{"compound": "Rb3CdFe2F9", "space_group": "C2", "method": "r²SCAN+U", "effective electron mass at 11° to the a direction [m₀]": 0.52, "me* along b [m₀]": 0.54, "electron effective mass at 11° from the normal to the ab plane [m₀]": 0.56}
{"compound": "Y5CoTe4", "space_group": "I4/m", "method": "r²SCAN+rVV10", "effective mass of conduction electrons within the a–b plane [m₀]": 1.5, "electron effective mass along [001] [m₀]": 1.3}
{"compound": "Li2Ni(CO3)2", "space_group": "P21/c", "method": "r²SCAN+U", "me* along b [m₀]": 14, "electron effective mass along [001] [m₀]": 20}
{"compound": "Bi2HfS5", "space_group": "Cmcm", "method": "r²SCAN+rVV10", "conduction-band effective mass along a [m₀]": 0.37, "me* along b [m₀]": 0.93, "electron effective mass along [001] [m₀]": 4.0}
{"compound": "GaVMo3S8", "space_group": "R3m", "method": "r2SCAN meta-GGA", "effective mass of conduction electrons within the a–b plane [m₀]": 3.7, "electron effective mass along [001] [m₀]": 16}
{"compound": "Na3Pb2US6", "space_group": "C2/m", "method": "r2SCAN meta-GGA", "conduction-band effective mass along a [m₀]": 14, "me* along b [m₀]": 24}
{"compound": "C28H22N2O18Sm2", "space_group": "P-1", "method": "r²SCAN+rVV10", "me* at 28° from [1−11] [m₀]": 9.9, "me* at 17° from [10−1] [m₀]": 16, "me* at 23° from [111] [m₀]": 39}
{"compound": "LiRuF5", "space_group": "C2/c", "method": "r2SCAN meta-GGA", "electron effective mass along [001] [m₀]": 12}
{"compound": "GaPH4Cl4", "space_group": "I41/a", "method": "r²SCAN+rVV10", "effective mass of conduction electrons within the a–b plane [m₀]": 0.69, "electron effective mass along [001] [m₀]": 0.43}
{"compound": "Na3La2PrTe6", "space_group": "C2/m", "method": "r²SCAN+rVV10", "electron effective mass at 4° from the normal to the ab plane [m₀]": 0.54, "electron effective mass perpendicular to that direction [m₀]": 0.47}
{"compound": "SrGa2Si2O8 feldspar", "method": "r2SCAN meta-GGA", "effective electron mass at 16° to the a direction [m₀]": 0.48, "electron effective mass perpendicular to that direction [m₀]": 0.47}
{"compound": "Sr2Ag2NiO2Se2", "space_group": "I4/mmm", "method": "r2SCAN meta-GGA", "effective mass of conduction electrons within the a–b plane [m₀]": 0.73, "electron effective mass along [001] [m₀]": 0.27}